Simulation summary

Formula  Case  Method  Remark  Result
amorphous GaZnO_x (Ga/Zn = 2/1)  O atom (of a hydroxyl; neighbours Ga at 1.92 Å (which has 4 O), Ga at 1.94 Å (5 O); H at 0.990 Å; 0.99 Å from the defect) at interstitial H (charge +1; as a hydroxyl; nearest metals Ga at 2.4 Å, Ga at 2.4 Å, Ga at 2.6 Å, Ga at 2.9 Å and Ga at 2.9 Å), spectrum broadened by 1 eV, photon energies calibrated using the experimental ZnO peak  r2SCAN with half a core hole  not checked against measurements; a learned potential made the glass; includes a lasting rearrangement of the glass  σ_peak of the O K-edge absorption (single peak) 1.74 Mb
amorphous InGaO_x (In/Ga = 3/1)  O atom (neighbours In at 2.12 Å (which has 6 O), In at 2.17 Å (6 O), In at 2.20 Å (5 O), In at 2.24 Å (7 O)), non-defective cell, melt-quench realization 6, spectrum broadened by 1 eV, photon energies calibrated using the experimental ZnO peak  LAK with a full core hole on r2SCAN geometries  not checked against measurements; a learned potential made the glass  peak absorption cross section at the oxygen K edge (1st peak out of 3) 1.18 Mb; maximum cross-section σ_max of O K-edge absorption peak 2 of 3 0.90 Mb; peak absorption cross section σ_peak at the oxygen K edge (3rd peak out of 3) 0.73 Mb